Calculated properties

At the GGA-PBE level, WMoN2 (Pmma) shows an electronic DOS in a window of about ±0.2 eV centered on the Fermi energy of 0.438 states/eV per atom.

At the revPBE+SOC level, tetragonal gallium(III) antimonide (P4/mmm) (at p = 1.5 GPa) shows an electronic DOS in a window of about ±0.2 eV centered on the Fermi energy of 0.453 states/eV per atom.

According to GGA-PBE, trigonal Ga2 Ge2 S5 (P-3m1) (remark: doubtful: it includes the strain energy of another functional's geometry) has a heat of formation of -0.38 eV/atom.

At the GGA-PBE level, monoclinic ordered In0.5Ga1.5O3 (Cm) (+1.5% biaxial (001) strain at constant perpendicular cell length) shows an avg. NN distance rNN of 1.921 Å, a minimum first-shell distance around Ga of 1.849 Å and a longest Ga bond length in the first coordination shell of 2.173 Å.